DFT results

Formula  Space group  Case  Theory  Remark  Result
HfTiNbSn  P4mm  -  HSE06  without LO-TO splitting  highest Γ-point phonon frequency 259 cm-1
K2ZnSe2  Ibam  -  r2SCAN  -  Debye temperature from elastic wave velocities 197.7 K
Y3NiAg2  P4/mmm  -  r2SCAN  -  volume 22 Å³/atom
MgCdBeZnS4  I-4  -  PET-OMAD-S (machine-learned potential)  -  B0 70 GPa
Ti5SnGa2O2  Amm2  -  HSE06  -  volume 15 Å³/atom
Sc4RhPd2Ga  R-3m  -  MACE-MPA-0 (machine-learned potential)  -  volume 18 Å³/atom
Sr3PbH2  Cmcm  -  HISS  -  volume 27 Å³/atom
Rb2CuCrCl6  P-3m1  ↑↑↓  r2SCAN  -  total magnetic moment per atom 0.1 Bohr magnetons per atom
InAl3Sb2As2  R3m  -2.25% biaxial strain in the (0001) plane, other dimensions held  r2SCAN  -  theoretical min. direct gap 0.188 eV
Hf3VMoC5  Cm  -  r²SCAN+SOC  -  density of states within about 0.2 eV of the Fermi energy 0.303 states/eV per atom
Cu2Al3  P-3m1  (10-10) biaxial strain, ε = +0.8%  EAM (force field)  -  volume 16 Å³/atom
Hf7AlC2N2  Pmm2  P = 16 GPa  r2SCAN  -  density of states within about 0.4 eV of the Fermi energy 0.429 states/eV per atom
W8Pt  I4/mmm  -  r2SCAN  -  B0 310 GPa
Ag7Cd  Fm-3m  in the unit cell of Ag7In  HSE06  doubtful  isotropic aggregate VS 1.067 km s⁻¹; Debye temperature from elastic wave velocities 137.4 K
LuNiGa5  P4/mmm  (001) biaxial strain, ε = +1.5%  PBEsol  -  theoretical energy band gap 0.0 eV
PtNi2Pb4  R-3m  -  SevenNet-l3i5 (machine-learned potential)  -  E_f 0.0 eV atom⁻¹
Co4Ni3Ga  I4/mmm  (001) biaxial strain, ε∥ = +1%, ε⊥ = 0  PBEsol  -  density of states within about 0.2 eV of the Fermi energy 1.217 states/eV per atom; spin polarization P close to the Fermi level -65.74 %; max. atomic spin moment ms 1.481 Bohr magnetons; average in-plane normal stress (+ tensile, − compressive) 4.613 GPa
Mn4Fe5Si3  Imm2  -  r2SCAN  -  total magnetic moment per atom 2.0 Bohr magnetons per atom
Mo2VSe2Te4  P3m1  (0001) biaxial strain, ε = +2%  r²SCAN+SOC  -  max. atomic spin moment ms 1.408 Bohr magnetons; maximum absolute local orbital moment 0.011 Bohr magnetons
Cd3SSeTe  Imm2  -  r2SCAN  -  calculated density 6.695 g/cm³; average distance from each atom to its closest neighbor 2.767 Å; a-axis length 4.034 Å; lattice constant b 5.781 Å; length of lattice vector c 12.25 Å; average nearest-neighbor distance at the 6-coordinate Cd site 2.881 Å
Hf4CrN4  I4/m  -  BEEF-vdW  -  total magnetic moment per atom 0.0 Bohr magnetons per atom
TaNbPt14  P-1  -  r2SCAN  -  calculated density 20.17 g/cm³; average distance from each atom to its closest neighbor 2.752 Å; a-axis length 4.861 Å; lattice constant b 7.369 Å; length of lattice vector c 7.413 Å; average nearest-neighbor distance at the 12-coordinate Ta site 2.776 Å
Ga6AlAs6Sb  R3m  -1.5% biaxial strain in the (11-20) plane  PET-OMat-S+D3(BJ) (machine-learned potential)  -  volume 23 Å³/atom
Rb2CdSnTe4  I-42m  -  HSE06  -  volume 38 Å³/atom